DFT results

With optB88-vdW//rev-vdW-DF2, we obtain for Co(CO)4(g) + 2 SiH3Cl(g) → CoSi(s) + SiCl2(g) + 4 CO(g) + 3 H2(g) (remark: this method missed its lab check, putting depositions too far uphill) a reaction energy (electronic) of 2.48 eV, a ΔG_rxn (200 °C, each gas at 1 bar) of -0.79 eV, a ΔG_rxn (300 °C, each gas at 1 bar) of -1.41 eV and a ΔG_rxn (400 °C, each gas at 1 bar) of -2.02 eV.
Calculations on interstitial Fe near the interface of SiO2 on Si(001) (model 2) (1.5 Å into the Si from interface 1, bonded to 4 O at charge +2, bonded to 6 Si at charge -2) with HSE06 hybrid DFT (remark: one site in one model; includes a wider rearrangement of the stack; the defect moves or rebonds away from this site; a charge may be bound only by the small cell) yield an effective U for charge state 0 of 0.68 eV.
Calculations on an added Se atom (bonded to 3 Si at 2.41 to 2.50 Å; 3.7 Å into the amorphous Si3N4 from the interface) at an N dangling bond (backed by two Si) with Se in place of the N (charge -2; 3.7 Å into the amorphous Si3N4 from the interface) in a stack of SiO2 on Si3N4 with HSE06 hybrid DFT (remark: one small model of the interface; atoms move off their sites) yield a net charge on Se from ground-state IAO population analysis of -0.36 e.
With r²SCAN on PBEsol geometries, we obtain for Nb randomly substituted for Mo in molybdenum (#229) (12.0 defects per 100 lattice sites) a DOS at EF of 0.49 states/(eV atom).
With RPBE on PBEsol geometries, we obtain for Ta-site Sc impurity at the mixed dislocation (b = 1/2⟨111⟩, character angle 71°) in tantalum (#229) (slip vector 1/2⟨111⟩ on (110), line sense along ⟨111⟩, one defect per 8.5 Å of dislocation length) (remark: the same calculation in r2SCAN missed its lab check) a dislocation binding energy Eb (Eb > 0 means attraction) of 0.57 eV.
With r²SCAN+rVV10//rev-vdW-DF2, we obtain for the reaction AlCpCl* → Al(Cp)* + Cl* on Al-terminated Ni2Al3(10-11) (remark: the same calculation in rev-vdW-DF2 missed its lab check; the saddle has no imaginary mode on a rigid slab; the saddle is mainly another motion than the bond's breaking) an Ea from the adsorbed reactant of 0.21 eV.
With r2SCAN meta-GGA, we obtain for an H atom (of a hydroxyl; nearest O at 0.980 and 1.84 Å; its O has In at 2.18 Å (which has 4 O), In at 2.23 Å (6 O), In at 2.32 Å (7 O)) at interstitial H (charge -1; as a hydroxyl; nearest metals In at 2.6 Å, In at 2.8 Å, In at 2.8 Å, In at 2.8 Å and Ga at 2.8 Å) in a-In-Ga-O (cation ratio In:Ga = 2:1) (remark: such values missed their lab check, which had only other elements; a learned potential made the glass; metals trap two of the electrons, and in HSE06 such forms are almost never as stable as charge +1; includes a lasting rearrangement of the glass) a C_Q(²H) of 0.244 MHz and a quadrupolar asymmetry of 0.04.
Calculations on Ag→Ni substitution (Ag in place of Ni) at the Σ3 (111)[1-10] symmetric tilt GB in CsCl-structure NiAl (one impurity atom per 0.57 nm²) with RPBE (remark: not checked against measurements) yield a minimum segregation energy over all sites, relative to a substitutional site in bulk NiAl (negative if bound) of -0.27 eV.
Calculations on the hydrolysis of the Si–N linkage of the SiF2-NH moiety in a ring-shaped silicon nitride model cluster, SiF2NH(SiH2NH)3, in water with H3O⁺ acting as the acid (1 M etchant, 3 more waters treated explicitly, associative channel) with PBE0-D3(BJ)/SMD//B3LYP-D4 (remark: this method missed its lab check; ωB97M-V's Si-N barriers are far below those from measured etch rates) yield a ΔG‡ at 25 °C (maximum rise in G from the reactants or any prior minimum) of 51.7 kJ mol⁻¹ and a log10(k_Eyring/s⁻¹) per bond at 25 °C with 1 mol/L etchant of 3.7.
With r²SCAN on HSE06 geometries, we obtain for H at an interstitial site adjacent to substitutional Si on the In site in indium phosphide (defect charge +1, electron spin 1/2, point symmetry close to C_3v) (remark: this charge is never the stable one) an integrated spin density summed over all H sites of 0.15 electrons, an integrated spin density summed over all In sites of 0.09 electrons, an integrated spin density summed over all P sites of 0.51 electrons and an integrated spin density summed over all Si sites of 0.25 electrons.
With RPBE on rescaled r²SCAN geometries, we obtain for a self-supporting film (orientation (111), thickness 0.71 nm) of gold (#225) (3 layers of atoms, upper face decorated with ordered nitrogen adatoms at an areal density of 6.8 nm⁻²) (remark: not checked against measurements) an energy of adsorption per nitrogen atom from 1/2 N2, negative when bound, neglecting zero-point vibrations of 2.91 eV.
Calculations on O interstitial near the amorphous HfO2/amorphous InGa3Zn2O8 interface (0.3 Å deep in a-InGa3Zn2O8 from interface 1, 1 O + 2 Zn bonded in charge state +1, 2 Hf + 2 Zn bonded in charge state -2) with TASK (remark: one site in one model; the glass itself may hold the carrier; not converged with the cell's size; the same calculation in HSE06 missed its lab check) yield a thermodynamic transition level ε(+1/0) relative to the valence band maximum of amorphous InGa3Zn2O8 of 0.87 eV.